TaN (space group Fm-3m), free-standing 0.61 nm diameter [100] nanowire, 12 atoms per repeat, as Ta6N6, 300 K, current along the wire
functional: r2SCAN
remark: not checked against measurements; partly reconstructed from the ideal cut
conductance in the ballistic limit: 4.12 G₀
ballistic electrical conductance divided by cross-section area: 1.10 ×10¹⁵ S/m²
ballistic conductance per unit area normalised by its bulk value: 0.740
conductivity relative to bulk at the same constant relaxation time: 0.646

Pd2Si (space group P-62m, no. 189), unsupported nanowire of diameter 0.96 nm with its axis along [2-1-10], made, 33 atoms/cell, cell formula Pd22Si11, 300 K, I ∥ wire axis
functional: RPBE on rescaled r²SCAN geometries
remark: not checked against measurements; partly reconstructed from the ideal cut; very sensitive to the Fermi level
conductance in the ballistic limit: 3.50 G₀
ballistic electrical conductance divided by cross-section area: 0.366 ×10¹⁵ S/m²
ballistic conductance per unit area normalised by its bulk value: 1.02
conductivity relative to bulk at the same constant relaxation time: 0.355

Re (space group P63/mmc), free-standing 1 nm diameter [0001] nanowire, 24 atoms per repeat, 300 K, current along the wire
functional: PBEsol on rescaled r²SCAN geometries
remark: not checked against measurements
conductance in the ballistic limit: 10.1 G₀
ballistic electrical conductance divided by cross-section area: 1.00 ×10¹⁵ S/m²
ballistic conductance per unit area normalised by its bulk value: 0.652
conductivity relative to bulk at the same constant relaxation time: 0.411

OsAl (space group Pm-3m), free-standing 0.57 nm diameter [110] nanowire, 8 atoms per repeat, as Al4Os4, 300 K, current along the wire
functional: PBEsol on rescaled r²SCAN geometries
remark: not checked against measurements; partly reconstructed from the ideal cut; very sensitive to the Fermi level
conductance in the ballistic limit: 1.09 G₀
ballistic electrical conductance divided by cross-section area: 0.332 ×10¹⁵ S/m²
ballistic conductance per unit area normalised by its bulk value: 0.242
conductivity relative to bulk at the same constant relaxation time: 0.103

ScAl (space group Pm-3m, no. 221), unsupported nanowire of diameter 0.78 nm with its axis along [110], made, 12 atoms/cell, cell formula Al6Sc6, 300 K, I ∥ wire axis
functional: PBEsol on rescaled r²SCAN geometries
remark: not checked against measurements
ballistic conductance at -0.2 eV relative to the Fermi level: 1.06 G₀
ballistic conductance at -0.1 eV relative to the Fermi level: 1.62 G₀
ballistic conductance at +0.1 eV relative to the Fermi level: 1.58 G₀
ballistic conductance at +0.2 eV relative to the Fermi level: 1.70 G₀

Cu2Al3 (space group P-3m1, no. 164), unsupported nanowire of diameter 0.48 nm with its axis along [10-10], made, 9 atoms/cell, cell formula Al5Cu4, 300 K, I ∥ wire axis
functional: RPBE on rescaled r²SCAN geometries
remark: not checked against measurements; partly reconstructed from the ideal cut
conductance in the ballistic limit: 2.00 G₀
ballistic electrical conductance divided by cross-section area: 0.810 ×10¹⁵ S/m²
ballistic conductance per unit area normalised by its bulk value: 1.31
conductivity relative to bulk at the same constant relaxation time: 1.05

Ni2Al3 (space group P-3m1, no. 164), unsupported nanowire of diameter 0.84 nm with its axis along [0001], made, 20 atoms/cell, cell formula Al12Ni8, 300 K, I ∥ wire axis
functional: PBEsol on rescaled r²SCAN geometries
remark: not checked against measurements
ballistic conductance at -0.2 eV relative to the Fermi level: 4.67 G₀
ballistic conductance at -0.1 eV relative to the Fermi level: 5.77 G₀
ballistic conductance at +0.1 eV relative to the Fermi level: 5.94 G₀
ballistic conductance at +0.2 eV relative to the Fermi level: 5.51 G₀

RuSi (space group Pm-3m, no. 221), unsupported nanowire of diameter 0.96 nm with its axis along [110], made, 24 atoms/cell, cell formula Ru12Si12, 300 K, I ∥ wire axis
functional: PBEsol on rescaled r²SCAN geometries
remark: not checked against measurements
ballistic conductance at -0.2 eV relative to the Fermi level: 7.22 G₀
ballistic conductance at -0.1 eV relative to the Fermi level: 7.08 G₀
ballistic conductance at +0.1 eV relative to the Fermi level: 6.48 G₀
ballistic conductance at +0.2 eV relative to the Fermi level: 5.90 G₀

Mo3Al (space group Pm-3n, no. 223), unsupported nanowire of diameter 0.81 nm with its axis along [110], made, 24 atoms/cell, cell formula Al6Mo18, 300 K, I ∥ wire axis
functional: PBEsol on rescaled r²SCAN geometries
remark: not checked against measurements; functionals differ widely on its moments; its moments gain little, and may vanish with more k-points
ballistic conductance at -0.2 eV relative to the Fermi level: 1.66 G₀
ballistic conductance at -0.1 eV relative to the Fermi level: 1.99 G₀
ballistic conductance at +0.1 eV relative to the Fermi level: 1.76 G₀
ballistic conductance at +0.2 eV relative to the Fermi level: 1.17 G₀

Mo (space group Im-3m, no. 229), unsupported nanowire of diameter 1.95 nm with its axis along [100], made, periodic cell of 60 atoms, current parallel to the wire, at 300 K
functional: r2SCAN
remark: not checked against measurements
conductance in the ballistic limit: 30.1 G₀
ballistic electrical conductance divided by cross-section area: 0.780 ×10¹⁵ S/m²
ballistic conductance per unit area normalised by its bulk value: 0.634
conductivity relative to bulk at the same constant relaxation time: 0.368

Pd2Al3 (space group P-3m1), free-standing 0.64 nm diameter [10-10] nanowire, 15 atoms per repeat, as Al9Pd6, 300 K, current along the wire
functional: PBEsol on rescaled r²SCAN geometries
remark: not checked against measurements; partly reconstructed from the ideal cut
ballistic conductance at -0.2 eV relative to the Fermi level: 3.76 G₀
ballistic conductance at -0.1 eV relative to the Fermi level: 4.00 G₀
ballistic conductance at +0.1 eV relative to the Fermi level: 3.55 G₀
ballistic conductance at +0.2 eV relative to the Fermi level: 1.67 G₀

TaC (space group Fm-3m), free-standing 0.42 nm diameter [110] nanowire, 4 atoms per repeat, as Ta2C2, 300 K, current along the wire
functional: PBEsol on rescaled r²SCAN geometries
remark: not checked against measurements; gapped, so only thermal carriers conduct and the value is very unsure
conductance in the ballistic limit: 0.700 G₀
ballistic electrical conductance divided by cross-section area: 0.389 ×10¹⁵ S/m²
ballistic conductance per unit area normalised by its bulk value: 0.359
conductivity relative to bulk at the same constant relaxation time: 0.136
relative contribution of the majority spin channel to the total ballistic conductance: 100 %

Ta2Si (space group I4/mcm, no. 140), unsupported nanowire of diameter 0.98 nm with its axis along [001], made, 24 atoms/cell, cell formula Ta16Si8, 300 K, I ∥ wire axis
functional: RPBE on rescaled r²SCAN geometries
remark: not checked against measurements; partly reconstructed from the ideal cut; functionals differ widely on its moments
conductance in the ballistic limit: 2.29 G₀
ballistic electrical conductance divided by cross-section area: 0.229 ×10¹⁵ S/m²
ballistic conductance per unit area normalised by its bulk value: 0.462
conductivity relative to bulk at the same constant relaxation time: 0.185
relative contribution of the majority spin channel to the total ballistic conductance: 64 %

Al3Zr (space group I4/mmm, no. 139), unsupported nanowire of diameter 0.94 nm with its axis along [100], made, D0₂₃-type, 16 atoms per period along the axis, Al12Zr4, T = 300 K, I ∥ wire axis
functional: PBEsol + non-self-consistent spin-orbit coupling on rescaled r²SCAN geometries
remark: not checked against measurements; its moments gain little, and may vanish with more k-points; run without spin, though it may be magnetic
ballistic conductance at -0.2 eV relative to the Fermi level: 4.29 G₀
ballistic conductance at -0.1 eV relative to the Fermi level: 3.47 G₀
ballistic conductance at +0.1 eV relative to the Fermi level: 5.75 G₀
ballistic conductance at +0.2 eV relative to the Fermi level: 4.76 G₀

PdSi (space group Pnma), free-standing 0.97 nm diameter [100] nanowire, 28 atoms per repeat, as Pd14Si14, 300 K, current along the wire
functional: PBEsol on rescaled r²SCAN geometries
remark: not checked against measurements; partly reconstructed from the ideal cut
conductance in the ballistic limit: 3.08 G₀
ballistic electrical conductance divided by cross-section area: 0.326 ×10¹⁵ S/m²
ballistic conductance per unit area normalised by its bulk value: 0.539
conductivity relative to bulk at the same constant relaxation time: 0.383

RhSi (space group Pnma, no. 62), unsupported nanowire of diameter 0.94 nm with its axis along [100], made, 28 atoms/cell, cell formula Rh14Si14, 300 K, I ∥ wire axis
functional: PBEsol on rescaled r²SCAN geometries
remark: not checked against measurements; partly reconstructed from the ideal cut
ballistic conductance at -0.2 eV relative to the Fermi level: 2.49 G₀
ballistic conductance at -0.1 eV relative to the Fermi level: 1.25 G₀
ballistic conductance at +0.1 eV relative to the Fermi level: 3.01 G₀
ballistic conductance at +0.2 eV relative to the Fermi level: 1.78 G₀

Ti (space group P63/mmc), free-standing 1.02 nm diameter [10-10] nanowire, 24 atoms per repeat, 300 K, current along the wire
functional: PBEsol on rescaled r²SCAN geometries
remark: not checked against measurements
ballistic conductance at -0.2 eV relative to the Fermi level: 4.31 G₀
ballistic conductance at -0.1 eV relative to the Fermi level: 5.56 G₀
ballistic conductance at +0.1 eV relative to the Fermi level: 4.19 G₀
ballistic conductance at +0.2 eV relative to the Fermi level: 3.76 G₀

Cu3Al (space group Pmmn, no. 59), unsupported nanowire of diameter 0.63 nm with its axis along [100], made, 11-atom periodic unit of composition Al3Cu8, a shorter than b, T = 300 K, axial transport
functional: RPBE on rescaled r²SCAN geometries
remark: not checked against measurements
conductance in the ballistic limit: 4.58 G₀
ballistic electrical conductance divided by cross-section area: 1.07 ×10¹⁵ S/m²
ballistic conductance per unit area normalised by its bulk value: 1.06
conductivity relative to bulk at the same constant relaxation time: 0.993

Ru2Si (space group Pnma, no. 62), unsupported nanowire of diameter 0.61 nm with its axis along [100], made, 12 atoms/cell, cell formula Ru8Si4, 300 K, I ∥ wire axis
functional: PBEsol on rescaled r²SCAN geometries
remark: not checked against measurements; functionals differ widely on its moments; very sensitive to the Fermi level
ballistic conductance at -0.2 eV relative to the Fermi level: 2.18 G₀
ballistic conductance at -0.1 eV relative to the Fermi level: 2.69 G₀
ballistic conductance at +0.1 eV relative to the Fermi level: 1.25 G₀
ballistic conductance at +0.2 eV relative to the Fermi level: 1.77 G₀

Os2Al3 (space group I4/mmm, no. 139), unsupported nanowire of diameter 1.06 nm with its axis along [100], made, 20 atoms/cell, cell formula Al12Os8, 300 K, I ∥ wire axis
functional: RPBE on rescaled r²SCAN geometries
remark: not checked against measurements; functionals differ widely on its moments
ballistic conductance at -0.2 eV relative to the Fermi level: 7.85 G₀
ballistic conductance at -0.1 eV relative to the Fermi level: 7.72 G₀
ballistic conductance at +0.1 eV relative to the Fermi level: 8.08 G₀
ballistic conductance at +0.2 eV relative to the Fermi level: 7.38 G₀

Mo3Si (space group Pm-3n, no. 223), unsupported nanowire of diameter 0.78 nm with its axis along [100], made, 16 atoms/cell, cell formula Mo12Si4, 300 K, I ∥ wire axis
functional: RPBE on rescaled r²SCAN geometries
remark: not checked against measurements
ballistic conductance at -0.2 eV relative to the Fermi level: 7.22 G₀
ballistic conductance at -0.1 eV relative to the Fermi level: 6.19 G₀
ballistic conductance at +0.1 eV relative to the Fermi level: 5.47 G₀
ballistic conductance at +0.2 eV relative to the Fermi level: 5.43 G₀

ZrSi2 (space group Cmcm, no. 63), unsupported nanowire of diameter 1.32 nm with its axis along [100], made, 30 atoms/cell, cell formula Zr10Si20, 300 K, I ∥ wire axis
functional: RPBE on rescaled r²SCAN geometries
remark: not checked against measurements; partly reconstructed from the ideal cut
ballistic conductance at -0.2 eV relative to the Fermi level: 5.75 G₀
ballistic conductance at -0.1 eV relative to the Fermi level: 3.25 G₀
ballistic conductance at +0.1 eV relative to the Fermi level: 4.71 G₀
ballistic conductance at +0.2 eV relative to the Fermi level: 5.65 G₀

Al3Ir (space group P63/mmc, no. 194), unsupported nanowire of diameter 0.6 nm with its axis along [2-1-10], made, 8 atoms/cell, cell formula Al6Ir2, 300 K, I ∥ wire axis
functional: RPBE on rescaled r²SCAN geometries
remark: not checked against measurements
conductance in the ballistic limit: 3.00 G₀
ballistic electrical conductance divided by cross-section area: 0.794 ×10¹⁵ S/m²
ballistic conductance per unit area normalised by its bulk value: 3.07
conductivity relative to bulk at the same constant relaxation time: 3.81

AuAl2 (space group Fm-3m, no. 225), unsupported nanowire of diameter 0.57 nm with its axis along [110], made, 6 atoms/cell, cell formula Al4Au2, 300 K, I ∥ wire axis
functional: PBEsol + non-self-consistent spin-orbit coupling on rescaled r²SCAN geometries
remark: not checked against measurements; partly reconstructed from the ideal cut; run without spin, though it may be magnetic
ballistic conductance at -0.2 eV relative to the Fermi level: 2.76 G₀
ballistic conductance at -0.1 eV relative to the Fermi level: 1.93 G₀
ballistic conductance at +0.1 eV relative to the Fermi level: 1.98 G₀
ballistic conductance at +0.2 eV relative to the Fermi level: 2.66 G₀

Pt2Si (space group I4/mmm, no. 139), unsupported nanowire of diameter 1.09 nm with its axis along [100], made, 24 atoms/cell, cell formula Pt16Si8, 300 K, I ∥ wire axis
functional: r2SCAN
remark: not checked against measurements
conductance in the ballistic limit: 8.02 G₀
ballistic electrical conductance divided by cross-section area: 0.660 ×10¹⁵ S/m²
ballistic conductance per unit area normalised by its bulk value: 1.33
conductivity relative to bulk at the same constant relaxation time: 0.664

HfSi2 (space group Cmcm, no. 63), unsupported nanowire of diameter 0.47 nm with its axis along [100], made, 4 atoms/cell, cell formula HfSi3, 300 K, I ∥ wire axis
functional: RPBE on rescaled r²SCAN geometries
remark: not checked against measurements
ballistic conductance at -0.2 eV relative to the Fermi level: 3.94 G₀
ballistic conductance at -0.1 eV relative to the Fermi level: 2.60 G₀
ballistic conductance at +0.1 eV relative to the Fermi level: 1.92 G₀
ballistic conductance at +0.2 eV relative to the Fermi level: 1.54 G₀

IrAl (space group Pm-3m, no. 221), unsupported nanowire of diameter 2 nm with its axis along [111], made, 122 atoms/cell, cell formula Al61Ir61, 300 K, I ∥ wire axis
functional: RPBE on rescaled r²SCAN geometries
remark: not checked against measurements
ballistic conductance at -0.2 eV relative to the Fermi level: 8.52 G₀
ballistic conductance at -0.1 eV relative to the Fermi level: 7.82 G₀
ballistic conductance at +0.1 eV relative to the Fermi level: 12.7 G₀
ballistic conductance at +0.2 eV relative to the Fermi level: 14.5 G₀

Ta2N (space group P-3m1, no. 164), unsupported nanowire of diameter 1.02 nm with its axis along [0001], made, 30 atoms/cell, cell formula Ta20N10, 300 K, I ∥ wire axis
functional: PBEsol on rescaled r²SCAN geometries
remark: not checked against measurements; functionals differ widely on its moments
conductance in the ballistic limit: 3.16 G₀
ballistic electrical conductance divided by cross-section area: 0.302 ×10¹⁵ S/m²
ballistic conductance per unit area normalised by its bulk value: 0.332
conductivity relative to bulk at the same constant relaxation time: 0.0532
relative contribution of the majority spin channel to the total ballistic conductance: 44 %

IrSi (space group Pnma), free-standing 1.05 nm diameter [010] nanowire, 20 atoms per repeat, as Ir10Si10, 300 K, current along the wire
functional: r2SCAN
remark: not checked against measurements; magnetic here, unlike the bulk, perhaps spuriously; functionals differ widely on its moments; its moments gain little, and may vanish with more k-points
ballistic conductance at -0.2 eV relative to the Fermi level: 5.45 G₀
ballistic conductance at -0.1 eV relative to the Fermi level: 5.71 G₀
ballistic conductance at +0.1 eV relative to the Fermi level: 5.92 G₀
ballistic conductance at +0.2 eV relative to the Fermi level: 7.61 G₀

PtAl2 (space group Fm-3m), free-standing 0.82 nm diameter [100] nanowire, 18 atoms per repeat, as Al12Pt6, 300 K, current along the wire
functional: PBEsol on rescaled r²SCAN geometries
remark: not checked against measurements
conductance in the ballistic limit: 3.96 G₀
ballistic electrical conductance divided by cross-section area: 0.589 ×10¹⁵ S/m²
ballistic conductance per unit area normalised by its bulk value: 0.638
conductivity relative to bulk at the same constant relaxation time: 0.386